Simulation summary

Crystal; System; Method; Remark; Thermochemical threshold energy at 0 K [eV]
Al(SiH3)Cl⁺ + Cl + 2e⁻ channel in electron ionization of gaseous Al(SiH3)Cl2; -; PBE0-D3(BJ)//ωB97X-D3(BJ); not checked against measurements; 11.75
gas-phase dissociative electron attachment e⁻ + SnPhCl3 → SnCl3 + Ph⁻; -; PBE0-D3(BJ)//ωB97X-D3(BJ); not checked against measurements; 2.23
gas-phase dissociative electron attachment e⁻ + TiCl2(OEt) → TiCl(OEt)⁻ + Cl; -; ωB97M-V//ωB97X-D3(BJ); not checked against measurements; 3.74
gas-phase dissociative ionization e⁻ + 1-C6H12 → CH2CHCH2CH2CH2 + CH3⁺ + 2 e⁻; parent molecule: 1-hexene; r2SCAN-D4//ωB97X-D3(BJ); -; 13.54
gas-phase dissociative electron attachment e⁻ + MeNHNH2 → NH2NHCH2⁻ (as loosely held pieces) + H; parent molecule: methylhydrazine; B2GP-PLYP-D3(BJ)//ωB97X-D3(BJ); not checked against measurements; 2.42
gas-phase dissociative ionization e⁻ + AlMe3(NMe3) → AlMe2(NMe3)⁺ + CH3 + 2 e⁻; -; r2SCAN-D4//ωB97X-D3(BJ); not checked against measurements; 8.15
VH3 + H⁻ channel of DEA to gaseous VH4; -; PBE0-D3(BJ)//ωB97X-D3(BJ); not checked against measurements; 0.98
gas-phase dissociative electron attachment e⁻ + Zr(iPr)Cl3 → Zr(iPr)Cl2 + Cl⁻; -; r2SCAN-D4//ωB97X-D3(BJ); not checked against measurements; 1.49
ionizing collision of an electron with a free CHFBr2 molecule producing CHFBr + Br⁺ + 2e; -; CCSD(T)//ωB97X-D3(BJ); -; 14.42
the gas-phase dissociative electron attachment e⁻ + SnEt2Cl2 → SnEtCl2 + C2H5⁻; -; ωB97M-V//ωB97X-D3(BJ); not checked against measurements; 2.95
ZrF2Cl + F⁻ channel of DEA to gaseous ZrF3Cl; -; r2SCAN-D4//ωB97X-D3(BJ); not checked against measurements; 3.36
CHFI⁺ + F + 2e⁻ channel in electron ionization of gaseous CHF2I; -; PBE0-D3(BJ)//ωB97X-D3(BJ); -; 13.01
the gas-phase dissociative ionization e⁻ + TiOBr2 → TiOBr + Br⁺ + 2 e⁻; -; PBE0-D3(BJ)//ωB97X-D3(BJ); not checked against measurements; 15.56
gas-phase dissociative electron attachment e⁻ + SiMe3(CF3) → SiMe2(CF3)⁻ + CH3; -; r2SCAN-D4//ωB97X-D3(BJ); not checked against measurements; 2.15
the gas-phase dissociative electron attachment e⁻ + MoH2F3 → MoHF3⁻ + H; -; r2SCAN-D4//ωB97X-D3(BJ); not checked against measurements; 0.49
gas-phase dissociative attachment (e + CuF(NH2) → NH2⁻ + CuF); -; PBE0-D3(BJ)//ωB97X-D3(BJ); "not checked against measurements; the double hybrid and the other functionals disagree"; 2.19